crystal	system	method	remark	result
Se-site-doped 2H-MoSe2 (P63/mmc) with an atomic ratio As/(Se + As) of 2.08% (6.7×10²⁰ cm⁻³)	bulk layered crystal, periodic array of neutral dopants, at the undoped r2SCAN+rVV10 lattice, no spin-orbit coupling	LAK on r²SCAN+rVV10 geometries	not checked against measurements	number of free holes per dopant 1
amorphous 4:1:1 indium-gallium-zinc oxide	In atom (bonded to 6 O; to 5 O without the defect; 3.69 Å from the defect) at interstitial H (charge +1; as a hydroxyl; nearest metals In at 2.6 Å, In at 2.6 Å, In at 2.7 Å, In at 3.2 Å and In at 3.5 Å)	DFT-r2SCAN	not checked against measurements; a learned potential made the glass; the structure isn't a minimum in HSE06; without the cell's charged background, about 0.2 eV higher per unit of positive charge; with the core hole its sign may differ	initial-state In 1s binding-energy shift (relative to its element's mean in the defect-free film) 0.33 eV; initial-state In 1s binding-energy shift (relative to the same atom without the defect) -0.01 eV
surface reaction AlH3Cl* + TiCl3* → TiHCl3* + AlH2Cl* on the Al-terminated γ-TiAl(110) surface	-	rev-vdW-DF2	-	Al-H distance in the transition state (breaking bond) 2.17 Å; H-Ti distance in the transition state (forming bond) 2.69 Å; magnitude of the transition state's imaginary frequency (rigid slab) 505 cm-1; net Bader charge on the adsorbate in the transition state -2.93 e; zero-point correction to the forward barrier -0.03 eV
bulk GaAs (F-43m) in which 3.12% of the arsenic sites are occupied by sulfur (impurity density 6.9×10²⁰ cm⁻³)	periodic array of neutral dopants, at the undoped r2SCAN lattice, no spin-orbit coupling	TASK on r²SCAN geometries	the same calculation in HSE06 missed its lab check	calculated change in the band gap on doping (between the host-like band edges) -0.097 eV